Computed values

Crystal; System; Theory; Remark; ΔE_mix vs. isostructural 2D BN and 2D AlN [meV per atom]
AlB2N3; 2D slab; PBEsol; doubtful: the cell and its end members may not have kept one structure; 119.7
AlBN2; 2D slab; PBE+D3; doubtful: the cell and its end members may not have kept one structure; 283.8
Al3BN4; 2D slab; MACE-MPA-0 (machine-learned potential); doubtful: the cell and its end members may not have kept one structure; 146.6
AlB3N4; 2D slab; PET-OMAD-S (machine-learned potential); doubtful: the cell and its end members may not have kept one structure; 254.3